Calculated properties

LiVTe2 (space group P63/mmc) by DFT (r2SCAN) (remark: without LO-TO splitting) -> highest-frequency Γ mode without LO–TO splitting 339 cm⁻¹
Ca2MoO4 (space group I4/mmm) by DFT (r2SCAN) -> a 3.846 Å, c 12.29 Å, ρ 4.385 g/cc, average nearest-neighbor distance 2.052 Å
C4In8S2SeTe (space group Imm2) by DFT (r2SCAN) -> theoretical band gap 0.00 eV
wurtzite BP (space group P6_3mc) by DFT (r2SCAN) -> electron effective mass 0.34 m0 [measured: BP (zincblende, F-43m): electron mass = 0.67 m_e (300 K)]